Simulation summary

Fr2AgBiBr3Cl3 (space group No. 42) by PBE0-1/3 (remark: doubtful: it includes the strain energy of another functional's geometry) -> formation energy referenced to the Fm-3m phases of Fr2AgBiCl6 and Fr2AgBiBr6 3.900 meV atom⁻¹